| Formula | Case | Method | Remark | ²H QCC (C_Q) [MHz] | Electric-field-gradient (EFG) asymmetry η |
|---|---|---|---|---|---|
| reduced-density amorphous InGaZnO$_4$ (ρ = 4.75 g cm⁻³) | H atom (of a hydroxyl; nearest O at 0.970 and 2.62 Å; its O has In at 2.18 Å (which has 5 O), In at 2.20 Å (6 O)) at interstitial H (charge +1; as a hydroxyl; nearest metals In at 2.6 Å, In at 2.6 Å, Ga at 2.8 Å, Zn at 3.4 Å and In at 3.5 Å) | LAK on r²SCAN geometries | such values missed their lab check, which had only other elements; a learned potential made the glass | 0.293 | 0.03 |